First-principles data

## Pca2_1 ZrO₂ (111) slab in vacuum (5 cation layers), c-axis polarization, 1 HCl added to each side of the slab, in-plane cell area 46 Å²
r²SCAN+rVV10 results
remark: not checked against measurements; includes the effect of the field from its faces' net charge; it may have no barrier to the lower form; only metastable
surface excess stress per side of the slab, parallel to the 7.17 Å cell axis (negative if compressive): 1.60 N/m
excess stress per surface transverse to the 7.17 Å cell edge (positive values tensile): 1.24 N/m
magnitude of the excess stress σ_xy per face (x along the 7.17 Å cell edge): 0.34 N/m